Simulation summary

AlIn2GaN2As2 (P2) | r2SCAN+rVV10 (remark: doubtful: it includes the strain energy of another functional's geometry) | ΔH_mix relative to In3GaN2As2 (Cmm2) and Al3GaN2As2 (Cmm2): 0.478 meV/atom